Simulation summary

Within r2SCAN+rVV10, RbPuCl5 in #15 is found to have a volume of 30 Å³/atom.
Within r2SCAN+rVV10, SbTeAt in #12 is found to have an electrons per atom (filled shells, Sb 5s) of 1.9, a band centre from the valence band top (filled shells, Sb 5s) of -8.53 eV, an electrons per atom (filled shells, Sb 5p) of 2.7, a band centre from the valence band top (filled shells, Sb 5p) of -3.29 eV, an electrons per atom (filled shells, Te 5s) of 1.9 and a band centre from the valence band top (filled shells, Te 5s) of -10.81 eV.